Simulation summary

At the DFT-HSE06 level, interstitial H near the interface of SiO2 on the polar faces of 4H-SiC (model 3) (5.0 Å into the 4H-SiC from interface 1, the Si face, (0001), of 4H-SiC against SiO2, bonded to 1 C + 1 Si at charge +1, bonded to 4 Si at charge -1) (remark: one site in one model; its depth differs with its charge; this method missed its lab check) shows a +1/-1 trap level above the valence band edge of 4H-SiC of 1.87 eV, a thermodynamic charge-transition level ε(+1/-1) below the conduction-band minimum of 4H-SiC of 1.27 eV, a +1/-1 trap level above the valence band edge of amorphous SiO₂ of 4.32 eV and a separation between the amorphous SiO₂ conduction-band edge and the +1/-1 trap level, E_C − E_t of 3.15 eV.